Calculations on C2N4Si (#224) (at 1 GPa) with HSE06 yield a calculated minimum direct energy gap of 5.578 eV.

With HSE06, we obtain for KSrIrH6 (F-43m) a calculated minimum direct energy gap of 4.597 eV.